Task: estimate the PET-OMAD-S (machine-learned potential) result for ZnLiGe in P6$_3$/mmc.
Answer: second-order elastic constant C$_{44}$ 11.12 GPa, ν$_{VRH}$ 0.338, longitudinal sound velocity v$_l$ (polycrystalline) 4.094 km/s, transverse wave speed c$_T$ in a polycrystalline solid 2.026 km/s and Debye temperature (elastic) 271.5 K

Task: estimate the PET-MAD-S 1.6 (machine-learned potential) result for AgCa$_2$LiCl$_6$ in R3.
Answer: second-order elastic constant C$_{44}$ 13.64 GPa, ν$_{VRH}$ 0.343, longitudinal sound velocity v$_l$ (polycrystalline) 4.177 km/s, transverse wave speed c$_T$ in a polycrystalline solid 2.041 km/s and Debye temperature (elastic) 234.8 K

Q: What does MACE-MPA-0 (machine-learned potential) give for ordered Sn$_{0.5}$Ge$_{0.5}$Se$_{0.5}$Te$_{0.5}$ in R3m?
A: The second-order elastic constant C$_{44}$ is 15.94 GPa, the ν$_{VRH}$ is 0.294, the longitudinal sound velocity v$_l$ (polycrystalline) is 2.838 km/s, the transverse wave speed c$_T$ in a polycrystalline solid is 1.534 km/s and the Debye temperature (elastic) is 166.6 K.

Q: What does MACE-MPA-0 (machine-learned potential) give for Rb2KCu3Bi2 in R-3m?
A: The second-order elastic constant C$_{44}$ is 6.60 GPa, the ν$_{VRH}$ is 0.354, the longitudinal sound velocity v$_l$ (polycrystalline) is 2.306 km/s, the transverse wave speed c$_T$ in a polycrystalline solid is 1.097 km/s and the Debye temperature (elastic) is 115.0 K.